Simulation summary

r²SCAN predicts that NiCuS2 (Pmn21) has a ρλ along the worst axis of 54.0 ×10⁻¹⁶ Ω m².

r²SCAN gives InAu4Pd4 (I4/mmm) a ρλ along the worst axis of 10.4 ×10⁻¹⁶ Ω m².

r²SCAN gives In2ZrSc (Cmmm) a ρλ along the worst axis of 44.6 ×10⁻¹⁶ Ω m².

r²SCAN gives Ta8NiC4S8 (R-3m) a ρλ along the worst axis of 166 ×10⁻¹⁶ Ω m² and a degree of spin polarization of the current of 9 %.

r²SCAN gives CdPt (P4/mmm) a ρλ along the worst axis of 12.7 ×10⁻¹⁶ Ω m².

r²SCAN predicts that InZn2Au2Ba (P-3m1) has a ρλ along the worst axis of 111 ×10⁻¹⁶ Ω m².

r²SCAN gives PdIrRh (P-3m1) a ρλ along the worst axis of 8.66 ×10⁻¹⁶ Ω m².

r²SCAN predicts that In3AgSr6 (P21/m) has a ρλ along the worst axis of 134 ×10⁻¹⁶ Ω m².

r²SCAN gives ZrCu6Ga6 (Immm) a ρλ along the worst axis of 17.6 ×10⁻¹⁶ Ω m².

r²SCAN predicts that La6RhIn2 (P-62m) has a ρλ along the worst axis of 62.1 ×10⁻¹⁶ Ω m².

r²SCAN predicts that CoBa3C4 (C2/m) has a ρλ along the worst axis of 86.4 ×10⁻¹⁶ Ω m².

r²SCAN gives Rh5CrTi6 (Cmmm) a ρλ along the worst axis of 14.4 ×10⁻¹⁶ Ω m².

r²SCAN gives h-RuZrAs a ρλ along the worst axis of 37.1 ×10⁻¹⁶ Ω m².

r²SCAN predicts that Al3Ir2Co (P4/mmm) has a ρλ along the worst axis of 42.4 ×10⁻¹⁶ Ω m².

r²SCAN gives La2NiRhSi4 (Amm2) a ρλ along the worst axis of 32.2 ×10⁻¹⁶ Ω m² and a degree of spin polarization of the current of 38 %.

r²SCAN gives AlScY2N (P4/mmm) a ρλ along the worst axis of 20.3 ×10⁻¹⁶ Ω m².

r²SCAN gives Ti5CoN6 (C2/m) a ρλ along the worst axis of 67.8 ×10⁻¹⁶ Ω m².

r²SCAN predicts that LaRhAu2 (I4/mmm) has a ρλ along the worst axis of 27.2 ×10⁻¹⁶ Ω m².

r²SCAN predicts that RhY (Cmcm) has a ρλ along the worst axis of 81.0 ×10⁻¹⁶ Ω m².

r²SCAN gives In2TiZr3 (Cmmm) a ρλ along the worst axis of 30.4 ×10⁻¹⁶ Ω m².

r²SCAN gives Nb4C2BiS (P-6m2) a ρλ along the worst axis of 22.1 ×10⁻¹⁶ Ω m².

r²SCAN predicts that PdRh3Sc4 (P4/mmm) has a ρλ along the worst axis of 20.5 ×10⁻¹⁶ Ω m².

r²SCAN predicts that Pd3YSi2 (C2/m) has a ρλ along the worst axis of 27.1 ×10⁻¹⁶ Ω m².

r²SCAN gives Co9Ta2Zr (R-3m) a ρλ along the worst axis of 16.7 ×10⁻¹⁶ Ω m² and a degree of spin polarization of the current of 26 %.